1. HfSi8Zr3 [P-1]: r2SCAN+D3(BJ)-ATM (remark: doubtful: it includes the strain energy of another functional's geometry) energy relative to the ordered Cm structure 0.121 meV per atom
2. CdCs2Se3SnTe [Cmm2]: r2SCANh (remark: doubtful: it includes the strain energy of another functional's geometry) energy relative to the ordered Cm structure -0.660 meV per atom
3. S3SeSi2 [P-1], P-1 order with 0% unlike pairs: r2SCAN+D3(BJ) energy relative to the ordered Cm structure -1.797 meV per atom
4. AlIn3Se4 [P1], P1 order with 50% unlike pairs: PBEsol+D3(BJ) (remark: doubtful: it includes the strain energy of another functional's geometry) energy relative to the ordered Cm structure -6.772 meV per atom
5. GeSe3Sn2Te [P1], P1 order with 46% unlike pairs: BEEF-vdW (remark: doubtful: it includes the strain energy of another functional's geometry) energy relative to the ordered Cm structure -7.462 meV per atom
6. Ag3AuCaIn2Mg [R3m], R3m order with 50% unlike pairs: LDA (remark: doubtful: it includes the strain energy of another functional's geometry) energy relative to the ordered Cm structure -6.370 meV per atom
7. CdGeK2SSe3 [Cmc21]: Hartree-Fock (remark: doubtful: it includes the strain energy of another functional's geometry) energy relative to the ordered Cm structure 0.926 meV per atom
8. BeZnSe2 [Cm]: M06-SX (remark: doubtful: it includes the strain energy of another functional's geometry) energy relative to the ordered Cm structure 27.45 meV per atom
9. HfS2Se2Zr [P1]: rVV10 energy relative to the ordered Cm structure 0.015 meV per atom
10. HgMgSe2 [Cm]: PBEsol energy relative to the ordered Cm structure -0.445 meV per atom
11. AlGa3S2SeTe [P1], P1 order with 0% unlike pairs: HSE06+D3 energy relative to the ordered Cm structure 26.09 meV per atom
12. CdInNaS4Zn [P1], P1 order with 80% unlike pairs: TM (remark: doubtful: it includes the strain energy of another functional's geometry) energy relative to the ordered Cm structure 5.735 meV per atom
13. Al2AsGa2N2P [Pm]: HSE06 (remark: doubtful: it includes the strain energy of another functional's geometry) energy relative to the ordered Cm structure -0.236 meV per atom
14. Hf2N4NbV [P-1], P-1 order with 60% unlike pairs: HSEsol (remark: doubtful: it includes the strain energy of another functional's geometry) energy relative to the ordered Cm structure -3.382 meV per atom
15. AsIn2P [Pmn21]: PET-OMat-S (machine-learned potential) energy relative to the ordered Cm structure -0.826 meV per atom
16. SSe3Si2 [C2/m], C2/m order with 0% unlike pairs: HSEsol (remark: doubtful: it includes the strain energy of another functional's geometry) energy relative to the ordered Cm structure 0.541 meV per atom